formula & space group & system & method & strain-induced change in total energy [meV per atom] & avg. in-plane stress (+ = tension) [GPa] \\
\hline
triclinic SnSiGeO6 & P1, #1 & -4.5% biaxial strain in the (001) plane & rigid-ion Morse (force field) & 10.60 & -2.395 \\
orthorhombic Mg3Cd3Zn2O8 & Pmm2, #25 & +3% biaxial strain in the (001) plane & DFT (PBE) & 14.26 & 6.685 \\